First-principles data

At the SevenNet-l3i5 (machine-learned potential) level, SnHfSi₂O₈ (space group P-1, no. 2) shows a formation energy of -2.48 eV/atom.
According to PBEsol, Ag3TaSe4 (space group P-43m) has a ρ of 5.982 g/cm3, a mean nearest-neighbour distance of 2.516 Å, an a of 6.107 Å and a mean Ag–neighbor distance (4 nearest neighbors) of 2.592 Å.